First-principles data

1. Sc₂HfB₆ (space group #191), (10-10) face, 14.1 Å film: r²SCAN average DOS within approximately ±0.2 eV of the Fermi level 0.272 states/eV per atom
2. Hg₂ZnSTe₂ (space group #119), Se_S center, 1 in 5: HSE12 calculated maximum gap around the Fermi energy 0.798 eV, calculated energy gap between occupied and unoccupied states 0.798 eV
3. CsRbSrSn₂S₄ (space group #8): optB88-vdW (remark: doubtful: it includes the strain energy of another functional's geometry) mixing energy relative to Cs₂SrSn₂S₄ and Rb₂SrSn₂S₄ in the C2/m structure 2.347 meV atom⁻¹
4. Ba₂Si (space group #62), (010) face, 13.2 Å film: TASK E_vac − E_VBM 1.75 eV